Compound; Symmetry; System; Method; Remark; Result; experiment
BaSrGeO4; P2_1/m; lanthanum substitutional on barium, dopant: La, 25%; GGA-PBEsol; doubtful: the cells may differ in a second way, such as a distortion that only some of them made, so their differences needn't come from the stated change; computed largest eigenvalue gap in the neighborhood of the Fermi level 3.562 eV; -
intermetallic TiCo4Pt; F-43m; iridium substitutional on cobalt, 1/16 substitution; PBEsol+DMFT; -; "largest long-lived d-shell local moment in the paramagnetic state 0.778 Bohr magnetons; largest instantaneous d-electron local moment 1.605 Bohr magnetons"; -
C40 VSi2(11-20); -; 7.5 Å thin film; r²SCAN; -; electron work function 4.42 eV; VSi2 (P6222): work function = 3.2 eV (298 K)
LaYNi4Ga2; P-6m2; Cu substituting for Ni (next to 3 Ga, 1 La, 3 Ni and 3 Y), 1 in 16; r²SCAN; -; ΔE_sub 0.24 eV; -
stibnite (Sb2S3); -; cadmium substitutional on antimony (3-fold site), 1/16 substitution; r2SCAN+D3(BJ); -; ΔE_sub 0.34 eV; -
NbSe2 (niobium selenide); P6_3/mmc; -; rMGGAC; -; DOS near E_F (about ±0.4 eV) 0.597 states/eV per atom; -
Ga4As3Sb; C222_1; silicon substitutional on arsenic (site 1 of 2), 1/12 substitution; HLE17; -; "computed largest eigenvalue gap in the neighborhood of the Fermi level 0.234 eV; computed E_gap (HOMO-LUMO) 0.000 eV"; GaAs0.75Sb0.25 (alloy, F-43m): band gap = 1.08 eV (film, 300 K, photoemission)
intermetallic Au8Al3; R-3c; lead substitutional on aluminum (site 3 of 3), 1/12 substitution; SevenNet-l3i5 (machine-learned potential); -; ΔE_sub 1.18 eV; -